Calculated properties

[a mean-field microkinetic model on r2SCAN+rVV10//rev-vdW-DF2 (worse than guessing on published processes)] thermal ALD of RuAl on Al-terminated RuAl(100) from Ru(CO)5, then Al(CH3CH(CH2)CH3)3, doses: 10 Pa for 2 s then 100 Pa for 10 s, with 5 s purges (remark: this model missed its lab check; growth from the precursor alone may be false; the model has no sink for the precursor's carbon, so any that stays limits growth; no growth of RuAl, with solid Al2O3 favoured; that may be false, as this functional puts deposition too far uphill; the co-reactant alone keeps depositing its own metal; not yet steady): net Al growth per cycle (400 °C) = 0.96 atoms/nm², net Ru growth per cycle (400 °C) = 0.0051 atoms/nm²
[a mean-field microkinetic model on optB88-vdW//rev-vdW-DF2 (worse than guessing on published processes)] thermal ALD of CuAl2 on Al/Cu-terminated θ-CuAl2(101) from Cu(P(CH3)3)(acac), then AlCl3, then H2, doses: 10 Pa for 2 s then 100 Pa for 10 s then 100 Pa for 10 s, with 5 s purges, acac: acetylacetonate (remark: this model missed its lab check; growth from the precursor alone may be false; the precursor already loosens a ligand as it lands; the model has no sink for the precursor's carbon, so any that stays limits growth; saturation is unsure, as dense layers rebuild the surface; no growth of CuAl2, with solid C favoured; that may be false, as this functional puts deposition too far uphill): net Al growth per cycle (100 °C) = 0.00 atoms/nm², net Cu growth per cycle (100 °C) = 0.00 atoms/nm²